First-principles data

Mg2Zn3O5 (Imm2), -1% uniaxial strain along [100]
functional: PBE+D3(BJ)
remark: doubtful
hole effective mass (harmonic mean over directions): 1.188 m_0

Mn3Ag2Cu5 (P4/mmm), +1.6% biaxial strain in the (001) plane
functional: r2SCAN
calculated electronic band gap: 0.00 eV